First-principles data

- Si2N2O, N primary knock-on atom (PKA), sinoite structure, axes c < b < a, bonded to 3 Si, 200-atom cell at 0 K, kicked along [-0.82 0.89 1], 38° from pointing at a bonded neighbour, on a line that passes 1.0 Å from the O atom 2.5 Å ahead, one trajectory after a recoil of 20.6 eV: HSE06 on r²SCAN geometries (remark: not checked against measurements) max. PE over trajectory frames (perfect lattice taken as zero) 17.49 eV
- BN, B primary knock-on atom (PKA), hexagonal BN structure, bonded to 3 N, 192-atom cell at 0 K, at r2SCAN+rVV10's lattice, kicked about 3° off [11-20], 33° from pointing at a bonded neighbour, on a line that passes 0.1 Å from the B atom 2.5 Å ahead, one trajectory after a recoil of 81 eV: HSE06 on r²SCAN geometries (remark: not checked against measurements) max. PE over trajectory frames (perfect lattice taken as zero) 57.21 eV